Computed values

compound, symmetry, case, method, computed occupied-unoccupied gap [eV]
LiSrBi, P4/nmm, "Zn_Li, substitution level 1/8", PBEsol, 0.000